First-principles data

Sc2InIrO8 (Cmmm); DFT (r2SCAN); elastic stiffness constant C44 58.0 GPa; elastic stiffness constant C55 83.5 GPa; elastic stiffness constant C66 22.7 GPa
Y2OS2 (P21/c); DFT (r2SCAN); elastic stiffness constant C46 -1.1 GPa
Sc6AlSn2 (P-62m); DFT (r2SCAN); saturation magnetic polarisation J_s 0.28 T; spin polarization ratio at the Fermi level 90 %
Sr3FeGe2O9 (P-3m1); r²SCAN+U; reflectance at 450 nm 15 %; reflectance at 550 nm 10 %; reflectance at 633 nm 8 %; reflectance at 650 nm 8 %
La2Au4Zn3Ge (P-4m2); DFT (r2SCAN); first-neighbor distance r(Au–Zn) 2.52 angstrom; first-neighbor distance r(Au–Ge) 2.61 angstrom; first-neighbor distance r(La–Zn) 3.39 angstrom
SrCaRh2Zn (Imm2); DFT (r2SCAN); first-neighbor distance r(Rh–Zn) 2.55 angstrom; first-neighbor distance r(Ca–Rh) 3.05 angstrom; first-neighbor distance r(Sr–Rh) 3.05 angstrom
Sc4GaC2Bi (P-6m2); DFT (r2SCAN); shear elastic modulus 61.2 GPa; elastic modulus (E) 152 GPa; Poisson's ratio 0.24; crystal density 5.56 g/cm3; modulus of hydrostatic compression 96.4 GPa; A_U 0.14
Na5InCl8 (Cmmm); r²SCAN + SOC; hole-band spin splitting 0.00 meV; VB spin-splitting coefficient α 0.00 eV Å; spin splitting Δ_CB 0.00 meV; spin-splitting coefficient α for conduction electrons 0.00 eV Å
BaSr2VF8 (P2/m); r²SCAN+U; E_form -3.85 eV atom⁻¹
Mg3PdAg2 (P-3m1); DFT (r2SCAN); color coordinate L* 85; CIE 1976 a* coordinate 7; b* (CIELAB color) -3; C* (CIELAB color) 7
Ba5In2Bi (I4/mcm); DFT (r2SCAN); N(E_F) including spin-orbit coupling 0.52 per eV per atom
Sr2Mg2As3 (C2/m); hybrid DFT (HSE06); computed energy band gap 1.00 eV
Na2AgU2Se6 (C2/m); hybrid DFT (HSE06); computed energy band gap 0.52 eV
BiCd4O(BO3)3 (Cm); hybrid DFT (HSE06); computed direct gap E_g^dir 4.20 eV; computed SOC-corrected band gap 3.35 eV; computed SOC-corrected minimum direct gap 3.88 eV
TlC3H2S (P-1); r²SCAN + SOC; hole-band spin splitting 0.00 meV; VB spin-splitting coefficient α 0.00 eV Å; spin splitting Δ_CB 0.00 meV; spin-splitting coefficient α for conduction electrons 0.00 eV Å
C16H24N2NiO14S2 (P-1); r²SCAN+rVV10; magnitude of e²qQ/h at the Ni site 9.42 MHz; highest-frequency Ni NQR line 4.88 MHz; S-site V_zz -20.4 ×10²¹ V/m²; asymmetry parameter η of the S EFG tensor 0.89; magnitude of e²qQ/h at the S site 34.3 MHz; highest-frequency S NQR line 19.3 MHz